1. free-standing α-Al₂O₃(101̄0) slab (corundum, R3̄c) with 12 cation layers, Miller indices referred to a 4.8 × 4.8 × 13.0 Å cell, 3 NH₃ adsorbed per 62 Å² surface cell on each side: PBEsol on r2SCAN+rVV10 geometries (remark: not checked against measurements) specific surface energy (mean of both faces, relative to the crystal and free NH3 at 0 K) 1.07 J m-2, E − E(bulk R3̄c corundum + free NH₃) at 0 K 171.4 meV per cation, mean NH₃ uptake energy per molecule, relative to the adsorbate-free film (negative if downhill) -1.569 eV
2. free-standing ZrO₂ slab (parent phase: tetragonal P42/nmc, orientation: (110), cation layers: 6), Miller indices referred to a 3.6 × 3.6 × 5.2 Å cell, 1 HF adsorbed per 26 Å² surface cell on each side: r2SCAN+rVV10 (remark: not checked against measurements; it may have no barrier to the lower form; only metastable) specific surface energy (mean of both faces, relative to the crystal and free HF at 0 K) 0.66 J m-2, formation energy relative to monoclinic P21/c bulk and gas-phase HF at 0 K 243.1 meV per cation, mean HF uptake energy per molecule, relative to the adsorbate-free film (negative if downhill) -2.436 eV, ΔE above the lowest-energy configuration found for the same film 150 meV per cation